gaseous Al(OH)3, name: trihydroxoaluminium by binary-encounter-Bethe (BEB) theory on G0W0 levels//ωB97X-D3(BJ) (remark: not checked against measurements) -> total ionisation cross section σ_ion for 200 eV electrons 7.12 Å², total ionisation cross section σ_ion for 500 eV electrons 4.38 Å², total ionisation cross section σ_ion for 1000 eV electrons 2.71 Å²